First-principles data

crystal; symmetry; theory; result
ScMnRuSi2; I-4m2; r2SCAN; D(E_F) 0.31 per eV per atom
TlPaTiO5; C2/c; r2SCAN shifted to the HSE06 gap; "energy at which direct absorption first reaches 1 per micrometre 4.81 eV; computed optical absorption onset relative to E_g 0.37 eV; energy at which direct absorption first reaches 10 per micrometre 5.30 eV; 589 nm absorption coefficient due to k-conserving transitions 0.00 per μm; theoretical maximum power conversion efficiency of a 0.5 μm thick solar cell from direct absorption 0.0 %"
C13H18N2O3Sn; P-1; r2SCAN+rVV10 shifted to the HSE06 gap; "static index of refraction (electronic only) 1.84; electronic part of the relative permittivity (ε_el) 3.39; refractive index at a wavelength of 589 nm 1.94; static electronic birefringence 0.417; optical birefringence at 589 nm 0.563; Abbe number 8.7"
LaNi4Pd; Cmmm; r2SCAN; K_0 144 GPa
ordered YTe0.75Se0.25; Cmmm; r2SCAN+rVV10; "ω_p 3.18 eV; RMS Fermi velocity 5.01 ×10⁵ m/s; ρ_0λ product 26.3 ×10⁻¹⁶ Ω m²; minimum plasma frequency 2.51 eV; Drude plasma energy (maximum over directions) 3.91 eV; product of resistivity and electron mean free path along the most favourable axis 18.7 ×10⁻¹⁶ Ω m²"
K2PdC2; P-3m1; r2SCAN; "E above hull 0.0 meV per atom; cohesive energy per atom 4.27 eV per atom; volumetric mass density 2.91 g/cc"
Zr8CN2; C2/m; r2SCAN; "Zr-4d N(E_F) per eV per Zr atom 0.48; C-2p N(E_F) per eV per C atom 0.083; N-2p N(E_F) per eV per N atom 0.049"
Cs5Hg19; I4/m; r2SCAN; "R(450 nm) 43 %; R(550 nm) 39 %; R(633 nm) 37 %; R(650 nm) 38 %"
Ba5Pt2Zn5; C2/m; r2SCAN; atomic volume 31.2 Å³/atom
La2Ni5Zn5; Pmmm; r2SCAN; "La 5d orbital occupancy per atom 2.7; lanthanum 5d band centre (filled states only, Fermi level at zero) -2.71 eV; La 4f orbital occupancy per atom 0.2; lanthanum 4f band centre (filled states only, Fermi level at zero) -1.80 eV; Ni 3d orbital occupancy per atom 9.0; nickel 3d band centre (filled states only, Fermi level at zero) -1.78 eV"
TlCaVBr6; C2/c; r2SCAN+U+rVV10 shifted to the HSE06 gap; "refractive index n at 31° from [100] (λ = 589 nm) 2.08; refractive index n along [010] at λ = 589 nm 2.13; principal refractive index at 589 nm (axis inclined 32° to c) 2.17"
Zr6ZnIn; P4/mmm; r2SCAN; "interband part of Im ε(ω) at a photon energy of 3 eV 14; interband part of Im ε(ω) at a photon energy of 5 eV 5.7"
BaCa2MgAu4; R-3m; r2SCAN; "interband part of Im ε(ω) at a photon energy of 0.5 eV 43; interband part of Im ε(ω) at a photon energy of 0.75 eV 37; interband part of Im ε(ω) at a photon energy of 1 eV 44; interband part of Im ε(ω) at a photon energy of 1.25 eV 36; interband part of Im ε(ω) at a photon energy of 1.5 eV 21; interband part of Im ε(ω) at a photon energy of 2 eV 11"
L12 LaSn3; Pm-3m; r2SCAN; "interband part of Im ε(ω) at a photon energy of 3 eV 12; interband part of Im ε(ω) at a photon energy of 5 eV 6.1"
Cs3KAu6S5; P31m; r2SCAN+rVV10; m_e* 0.81 mₑ
Cr6GaSi; Pm-3; r2SCAN; "Cr-3d N(E_F) per eV per Cr atom 0.48; Ga-4s N(E_F) per eV per Ga atom 0.012; Ga-4p N(E_F) per eV per Ga atom 0.10; Si-3p N(E_F) per eV per Si atom 0.10"
ordered Sn0.5Ge0.5P; Ima2; r2SCAN; "closest Ge–P contact distance 2.40 Å; closest Sn–P contact distance 2.58 Å"
Zr4Ni2Al5; P2/m; r2SCAN; D(E_F) 0.47 per eV per atom
Mn7V5O16; P21/c; HSE06; computed band gap E_g 1.73 eV
K3FeO3; C2/m; r2SCAN + SOC; "magnetic anisotropy energy density 0.029 MJ/m³; magnetocrystalline anisotropy (MCA) 0.023 meV per magnetic atom"
Sc3AuZn; Cmcm; r2SCAN; "average atomic basin volume of scandium from Bader analysis 14.0 Å3; average atomic basin volume of gold from Bader analysis 32.3 Å3; average atomic basin volume of zinc from Bader analysis 24.2 Å3"
AgF3; Im-3; r2SCAN; "B/G 1.26; v_l 2.98 km/s; transverse speed of sound 1.85 km/s; mean acoustic wave velocity 2.04 km/s; Debye temperature (Θ_D) 242 K; minimal lattice thermal conductivity (k_min) 0.59 W/(m K)"
NiIr5; Cmmm; r2SCAN; "DOS at E_F with SOC 1.01 per eV per atom; cohesive energy E_c including the spin-orbit interaction 6.05 eV per atom"
MnThSe3; Cmcm; r2SCAN; "hole eff. mass (c direction) 0.24 mₑ; m*_h,a 0.87 mₑ; m*_h,b 1.5 mₑ"
NaTlCa2Cl6; R3; r2SCAN+rVV10; "Tl 6s orbital occupancy per atom 2.0; mean energy of the filled thallium 6s states measured from the valence band edge -2.78 eV; Tl 6p orbital occupancy per atom 0.7; Cl 3p orbital occupancy per atom 5.7; mean energy of the filled chlorine 3p states measured from the valence band edge -1.72 eV"
C15H13BrO5S; P-1; r2SCAN+rVV10; electron effective mass m_e* (9° off the b-axis) 37 mₑ
Ca6Mg2P; Fm-3m; r2SCAN; "interband part of Im ε(ω) at a photon energy of 3 eV 4.4; interband part of Im ε(ω) at a photon energy of 5 eV 3.3"
Mg4TiNb3N8; R-3m; r2SCAN; D(E_F) 0.27 per eV per atom
Cs2TlMoF6; Fm-3m; r2SCAN+U; "average atomic basin volume of cesium from Bader analysis 36.4 Å3; average atomic basin volume of thallium from Bader analysis 26.8 Å3; average atomic basin volume of molybdenum from Bader analysis 12.5 Å3; average atomic basin volume of fluorine from Bader analysis 16.2 Å3"
C7H9AgF4O4S2; P-1; r2SCAN+rVV10; E_f -0.70 eV per atom
Ca2PdCu; P21/m; r2SCAN; "shear modulus of elasticity 22.7 GPa; modulus of elasticity 58.6 GPa; Poisson's ratio 0.29; volumetric mass density 4.42 g/cc; bulk modulus of elasticity 46.1 GPa; A^U 0.30"
Na2Si2O5; P21/c; r2SCAN; "elastic stiffness constant C44 31.7 GPa; elastic stiffness constant C55 29.0 GPa; elastic stiffness constant C66 50.2 GPa; elastic stiffness constant C15 11.5 GPa; elastic stiffness constant C25 -1.4 GPa; elastic stiffness constant C35 -0.3 GPa"